DFT results

Q: What does r2SCAN meta-GGA give for InRu5Sc4 (#166)?
A: The net magnetization is 0.00 Bohr magnetons per atom.

Q: What does r2SCAN meta-GGA give for Al5FeMn4Si5 (#107)?
A: The B0 is 185 GPa.

Task: estimate the PBE0 result for Ca2Ti3O8 (R-3m).
Answer: calculated energy gap 4.81 eV

Task: estimate the r2SCAN meta-GGA result for Mg2ScO3 (P-3m1).
Answer: B0 170 GPa

Q: What does r2SCAN+DMFT at 600 K with a fixed double counting give for B4LaMn (#65) (double counting: fixed, bands: r2scan, kelvin: 600)?
A: The sensitivity of the electrical resistivity to a factor-of-ten decrease in the assumed scattering rate is 49 %.

Q: What does r2SCAN meta-GGA give for Sc4SbSeI4 (P2/m)?
A: The formation enthalpy is -1.41 eV/atom.

Task: estimate the phonons alone in r2SCAN, at 300 K result for B4ScTi (#191) (spin-orbit: if heavy).
Answer: phonon-limited electrical resistivity at 300 K (r2SCAN, including any spin-orbit correction) 11.07 uOhm cm and r2SCAN electron mean free path at 300 K, including any spin-orbit correction 15.7 nm

Task: estimate the r2SCAN meta-GGA result for the O4Ra2Si (011) surface (#62).
Answer: surface energy 0.77 J m⁻²

Task: estimate the r2SCAN meta-GGA result for ZrTiRu2Ir2Al2 (P-4m2) (temperature: 300).
Answer: LTC in the direction of easiest heat flow at 300 K from the phonon Boltzmann equation at the r2SCAN level 16.09 W/(m K), directionally averaged lattice thermal conductivity κl at 300 K for a monoisotopic composition (Peierls–Boltzmann equation, r2SCAN) 16.47 W/(m K), four-phonon contribution to the total scattering rate of heat-carrying phonons at 300 K (BTE, r2SCAN) 2.0 %, MFP below which phonons contribute 50% of κ_lat at 300 K (r²SCAN, BTE) 64.7 nm, lattice contribution to the thermal conductivity along a at 300 K (Boltzmann transport, r2SCAN functional) 16.09 W/(m K) and phonon thermal conductivity along b at 300 K from r²SCAN Boltzmann transport calculations 16.09 W/(m K)

Q: What does DFT (PBEsol) give for BHf3P3Sc2 (#193)?
A: The shear modulus is 105 GPa and the Young's modulus E is 255 GPa.

Task: estimate the Boltzmann equation in PET-MAD, on a structure that the potential relaxed and DFT didn't result for InNaSi (#216) (temperature: 300).
Answer: directionally averaged lattice contribution to the thermal conductivity at 300 K (MLFF + BTE) 4.30 W/(m K), κph at 300 K along the most thermally conductive direction, from the BTE using a machine learning potential (MLP) 4.30 W/(m K), phonon thermal conductivity κph in the direction where it is lowest, from the Boltzmann equation with an ML potential at 300 K 4.30 W/(m K), ratio of κL along the most conductive direction to that along the least conductive at 300 K (Boltzmann transport, ML interatomic potential) 1.00, Tr(κL)/3 of the isotope-pure crystal at 300 K from the phonon Boltzmann equation with an ML interatomic potential 4.31 W/(m K) and average fractional linewidth Γ/ω at T = 300 K from the phonon BTE with an ML potential 2.14 %

Task: estimate the HSE06 hybrid DFT result for HfO12S4Zr7 (#4).
Answer: calculated energy gap 2.09 eV

Task: estimate the phonons alone in PBEsol, with the spins held in order, at 300 K result for Cu4MnY (#216).
Answer: intrinsic (phonon-limited) resistivity ρ at 300 K 24.62 uOhm cm and mean free path of conduction electrons at 300 K limited by lattice vibrations alone 7.8 nm

Q: What does DFT (PBEsol) give for Sc3Zr5Ti (P-62m)?
A: The ρ_calc is 5.47 g cm⁻³, the energy above the convex hull of competing phases is 23 meV/atom and the total density of states (TDOS) at EF is 1.18 per eV per atom.

Task: estimate the DFT (PBEsol) result for the O5PtY2 (101) surface (#12).
Answer: workfunction 4.22 eV

Q: What does Ziman's formula (on r2SCAN's electron-phonon coupling, with PBEsol's spin-orbit correction) give for CrB-type BTa (spin-orbit: if heavy)?
A: The d ln ρe-ph/dT at T = 300 K (r2SCAN, SOC-corrected where applicable) is 0.439 % per K.